Simulation summary

| Compound | Symmetry | Method | Result |
|---|---|---|---|
| BaCd₂Ti₂O₇ | Imm2 | r2SCAN meta-GGA | nearest-neighbour bond length d(Ti–O) 1.79 Å; nearest-neighbour bond length d(Cd–O) 2.16 Å; nearest-neighbour bond length d(Ba–O) 2.68 Å |
| Hf3Rh2CuZn3 | P-62m | r2SCAN meta-GGA | average partial charge on hafnium by Bader partitioning 1.63 e; average partial charge on rhodium by Bader partitioning -1.72 e; average partial charge on copper by Bader partitioning -0.72 e; average partial charge on zinc by Bader partitioning -0.24 e |